Computed values

| Compound | Symmetry | Theory | Result | expt. |
|---|---|---|---|---|
| layered LiCoO2 | R-3m | hybrid DFT (HSE06) | calculated smallest direct gap 4.36 eV; theoretical density 5.14 g/cm3; decomposition energy ΔEd (compound minus competing phases) -65 meV atom⁻¹ | density = 5.1 g/cm³ (α-NaFeO2 type, theoretical (X-ray) density) |
| Sr3La3Zn2RuO12 | Cm | hybrid DFT (HSE06) | calculated smallest direct gap 1.95 eV | - |